Simulation summary

Within MACE-MPA-0+D3(BJ) (machine-learned potential), Cd<sub>2</sub>SSe (space group P3m1) is found to have a lowest zone-centre optic mode frequency (negative when imaginary) of 33.19 1/cm.
Zn<sub>2</sub>HfSnO<sub>6</sub> (space group R3) ((10-10) biaxial strain, ε = +0.8%) was studied in r²SCAN, where its conduction-band effective mass equals 0.31 m_e.
TiVO4 (space group I-4m2) (started as Pmn21) was studied in r²SCAN, where its maximum spin magnetic moment on a single atom equals 0.844 μ_B.
Cu<sub>7</sub>Al<sub>2</sub>Ga<sub>2</sub> (space group P-6m2) (+2% strain applied along the [1-100] axis) was studied in PBE, where its calculated E<sub>gap</sub> equals 0.00 eV.
NaBiSeTe (space group R3m) was studied in PET-MAD-S 1.6 (machine-learned potential), where its lowest zone-centre optic mode frequency (negative when imaginary) equals 63.68 1/cm.
W<sub>2</sub>S<sub>3</sub>Se (space group R3m) was studied in PBE+D3(BJ), where its formation energy per atom equals -0.84 eV/atom.
Within revTPSS, Cu<sub>2</sub>ZnPbO<sub>4</sub> (space group P-3m1) is found to have an electronic density of states near the Fermi level (within about 0.2 eV) of 0.581 states/eV per atom, a spin polarization P close to the Fermi level of -40.48 % and a maximum spin magnetic moment on a single atom of 0.202 μ_B.
KBiO<sub>2</sub> (space group R-3m) was studied in PBE+D3, where its conduction-band effective mass equals 0.34 m_e.
Within MACE-MPA-0 (machine-learned potential), Mg<sub>4</sub>Zn<sub>3</sub>O<sub>7</sub> (space group C2/m) (C2/m ordered phase, 52% dissimilar pairs) is found to have a formation energy per atom of -2.24 eV/atom.
Within PBEsol, TiGeSiO<sub>6</sub> (space group P2) is found to have a formation energy per atom of -2.52 eV/atom.
SiGe (space group R-3m) was studied in PBE, where its calculated E<sub>gap</sub> equals 0.43 eV. When Si0.5Ge0.5 (alloy, amorphous) is measured, the optical gap is 1.43 eV (film, hydrogenated a-Si,Ge:H, about 50 at.% Ge, magnetron sputtered, Tauc plot).
Within PW91, Sn2C5Si (space group R3m) is found to have a formation energy per atom of 1.10 eV/atom.
MoVS2Se2 (space group P-6m2) (-1.5% biaxial strain in the (0001) plane) was studied in PBE+D3(BJ), where its V/N equals 17.6 Å³ per atom.
Within optB86b-vdW, GeSiC<sub>2</sub> (space group P3m1) is found to have an electronic density of states near the Fermi level (within about 0.4 eV) of 0.178 states/eV per atom.
AuBiAsF (space group P3m1) was studied in LDA (VWN) (remark: doubtful: the cell's symmetry or starting geometry may have kept it from a lower structure), where its electronic density of states near the Fermi level (within about 0.2 eV) equals 0.548 states/eV per atom and its ⟨v<sub>F</sub>⟩ equals 5.156 10⁵ m/s.
orthorhombic palladium monogermanide was studied in LDA, where its electronic density of states near the Fermi level (within about 0.2 eV) equals 0.249 states/eV per atom.